{"formula": "RuCoSi4", "sg": "R-3m, No. 166", "case": "16 GPa", "xc": "r²SCAN", "calculated energy gap [eV]": 0.00}
{"formula": "Y3TaO7", "sg": "Cmcm, No. 63", "xc": "GGA-PBE", "calculated energy gap [eV]": 3.57}